DFT results

Within Boltzmann transport with scattering in proportion to the density of states (r2SCAN's bands fitted to HSE06's, with spin-orbit coupling), CsTlBr3 (space group Fm-3m) is found to have a Seebeck coefficient without doping at 600 K, with scattering in proportion to the density of states of -498 μV/K, a Seebeck coefficient with 10²¹ electrons per cm³ at 600 K, with scattering in proportion to the density of states of 7 μV/K and a Seebeck coefficient with 10²¹ holes per cm³ at 600 K, with scattering in proportion to the density of states of 65 μV/K. PbTe₃Tl₄ (space group I4/mcm) (temperature: 600, bands: hse06) was studied in Boltzmann transport with scattering in proportion to the density of states (r2SCAN's bands fitted to HSE06's, with spin-orbit coupling), where its Seebeck coefficient without doping at 600 K, with scattering in proportion to the density of states equals -73 μV/K. Within Boltzmann transport with scattering in proportion to the density of states (r2SCAN's bands fitted to HSE06's, with spin-orbit coupling), Si₂W (space group Cccm) is found to have a Seebeck coefficient without doping at 600 K, with scattering in proportion to the density of states of -14 μV/K, a Seebeck coefficient with 10²⁰ electrons per cm³ at 600 K, with scattering in proportion to the density of states of -22 μV/K and a Seebeck coefficient with 10²⁰ holes per cm³ at 600 K, with scattering in proportion to the density of states of -2 μV/K. Within Boltzmann transport with scattering in proportion to the density of states (r2SCAN's bands fitted to HSE06's, with spin-orbit coupling), Bi2Te3 (space group P-3m1) (temperature: 600, bands: hse06) is found to have a Seebeck coefficient without doping at 600 K, with scattering in proportion to the density of states of -146 μV/K.